First-principles data

Task: estimate the rev-vdW-DF2 result for rhombohedral Ge₄SSeTe₂ (R3m).
Answer: B0 38 GPa

Task: estimate the SevenNet-l3i5 (machine-learned potential) result for ZnLaCoAl2 (P4/mmm).
Answer: B0 82 GPa